crystal; system; method; remark; result
amorphous indium gallium zinc oxide with an atomic ratio of In:Ga:Zn = 1:4:1; "O atom (bonded to 3 Ga; 3.64 Å from the defect) at an O vacancy (charge +2; the missing O was bonded to 1 In, 2 Ga and 1 Zn; nearest metals Ga at 1.9 Å, Zn at 2.2 Å, In at 2.3 Å, Ga at 2.4 Å and Ga at 3.5 Å)"; r2SCAN; "such values missed their lab check; a learned potential made the glass; includes a lasting rearrangement of the glass"; "electric quadrupole coupling constant C_Q of the O-17 nucleus 4.91 MHz; asymmetry ηQ of the quadrupole coupling tensor 0.40"
amorphous Ga-Zn oxide (Ga:Zn = 1:1); "O atom (bonded to 2 Ga and 1 Zn; 2.46 Å from the defect) at interstitial H (charge -1; as H on metal; nearest metals Zn at 1.6 Å, Ga at 1.8 Å, Zn at 2.4 Å, Ga at 3.0 Å and Zn at 3.1 Å)"; r2SCAN; "such values missed their lab check; a learned potential made the glass; usually not the lowest form at this charge"; "electric quadrupole coupling constant C_Q of the O-17 nucleus 5.25 MHz; asymmetry ηQ of the quadrupole coupling tensor 0.72"
amorphous Ga-Zn oxide (Ga:Zn = 1:5); "O atom (bonded to 1 Ga and 2 Zn; 2.92 Å from the defect) at an O vacancy holding one H (charge +1; as H on metal; the missing O was bonded to 4 Zn; nearest metals Zn at 1.6 Å, Zn at 2.0 Å, Zn at 2.1 Å, Zn at 2.9 Å and Zn at 3.5 Å)"; HSE06 on r²SCAN geometries; "such values missed their lab check; a learned potential made the glass"; electric quadrupole coupling constant C_Q of the O-17 nucleus 5.58 MHz
amorphous indium gallium zinc oxide with an atomic ratio of In:Ga:Zn = 2:3:1; "O atom (bonded to 1 In, 1 Ga and 1 Zn; 2.84 Å from the defect) at an O vacancy holding two H (charge +2; as one H on metal and a hydroxyl; the missing O was bonded to 1 In and 2 Ga; nearest metals Ga at 1.9 Å, In at 2.1 Å, Ga at 2.5 Å, In at 3.1 Å and Ga at 3.5 Å)"; HSE06 on r²SCAN geometries; "such values missed their lab check; a learned potential made the glass"; electric quadrupole coupling constant C_Q of the O-17 nucleus 5.45 MHz
amorphous In-Ga oxide (In:Ga = 2:1); O atom (bonded to 2 In and 2 Ga at 1.87 to 2.42 Å), defect-free, quenched sample 5; r2SCAN; "such values missed their lab check; a learned potential made the glass"; "electric quadrupole coupling constant C_Q of the O-17 nucleus 2.43 MHz; asymmetry ηQ of the quadrupole coupling tensor 0.75"
a-In-Ga-O (cation ratio In:Ga = 1:2); "O atom (bonded to 2 In and 1 Ga; 3.50 Å from the defect) at an O vacancy holding two H (charge 0; as two H on metals; the missing O was bonded to 3 Ga; nearest metals Ga at 1.9 Å, Ga at 2.3 Å, Ga at 2.4 Å, Ga at 2.9 Å and Ga at 3.0 Å)"; HSE06 on r²SCAN geometries; "such values missed their lab check; a learned potential made the glass"; electric quadrupole coupling constant C_Q of the O-17 nucleus 3.75 MHz
a-In-Zn-O (cation ratio In:Zn = 2:1); O atom (bonded to 2 In and 1 Zn at 1.92 to 2.06 Å), defect-free, melt-quenched sample 4; r2SCAN; "such values missed their lab check; a learned potential made the glass"; "electric quadrupole coupling constant C_Q of the O-17 nucleus 4.60 MHz; asymmetry ηQ of the quadrupole coupling tensor 0.20"
amorphous indium gallium zinc oxide with an atomic ratio of In:Ga:Zn = 3:2:1; "O atom (bonded to 1 In, 1 Ga and 1 Zn; 3.52 Å from the defect) at an O vacancy holding one H (charge +1; as H on metal; the missing O was bonded to 3 In; nearest metals In at 2.0 Å, In at 2.5 Å, In at 3.2 Å, In at 3.3 Å and Ga at 3.5 Å)"; r2SCAN; "such values missed their lab check; a learned potential made the glass"; "electric quadrupole coupling constant C_Q of the O-17 nucleus 4.91 MHz; asymmetry ηQ of the quadrupole coupling tensor 0.27"
amorphous In-Zn oxide (In:Zn = 5:1); "O atom (bonded to 4 In; 3.44 Å from the defect) at interstitial H (charge -1; as a hydroxyl; nearest metals Zn at 2.6 Å, In at 2.6 Å, In at 2.7 Å, In at 2.8 Å and In at 2.8 Å)"; r2SCAN; "such values missed their lab check; a learned potential made the glass; it may ionize in a larger cell; metals trap two of the electrons, and in HSE06 such forms are almost never as stable as charge +1; includes a lasting rearrangement of the glass"; "electric quadrupole coupling constant C_Q of the O-17 nucleus -4.06 MHz; asymmetry ηQ of the quadrupole coupling tensor 0.40"
a-In-Ga-O (cation ratio In:Ga = 1:5); "O atom (bonded to 3 Ga; 2.98 Å from the defect) at an O vacancy (charge +2; the missing O was bonded to 2 Ga; nearest metals Ga at 2.7 Å, Ga at 2.7 Å, Ga at 2.9 Å, Ga at 2.9 Å and Ga at 3.4 Å)"; r2SCAN; "such values missed their lab check; a learned potential made the glass; includes a lasting rearrangement of the glass"; "electric quadrupole coupling constant C_Q of the O-17 nucleus 5.74 MHz; asymmetry ηQ of the quadrupole coupling tensor 0.28"
amorphous indium gallium zinc oxide with an atomic ratio of In:Ga:Zn = 1:3:6; "O atom (bonded to 1 In, 1 Ga and 1 Zn; 3.11 Å from the defect) at an O vacancy with one H 2.4 Å away (charge -1; as H on metal; the missing O was bonded to 2 In, 1 Ga and 1 Zn; the metals nearest to the vacant site are In at 1.7 Å, Ga at 1.9 Å, Zn at 2.3 Å, In at 2.6 Å and Zn at 3.4 Å)"; r2SCAN; "such values missed their lab check; a learned potential made the glass; it may ionize in a larger cell; metals trap two of the electrons, and in HSE06 such forms are almost never as stable as charge +1"; "electric quadrupole coupling constant C_Q of the O-17 nucleus 4.93 MHz; asymmetry ηQ of the quadrupole coupling tensor 0.44"
a-Ga-Zn-O (cation ratio Ga:Zn = 5:1); O atom (bonded to 3 Ga at 1.94 to 1.97 Å), defect-free, melt-quenched sample 6; r2SCAN; "such values missed their lab check; a learned potential made the glass"; "electric quadrupole coupling constant C_Q of the O-17 nucleus 3.07 MHz; asymmetry ηQ of the quadrupole coupling tensor 0.71"